Simulation summary

When antimony replacing germanium in PdGeSe$_{4}$ in P$\bar{1}$, #2 (substitution level 1/6) is calculated with HSE06+D3(BJ), the electronic density of states near the Fermi level (within about 0.4 eV) is 0.209 states/eV per atom.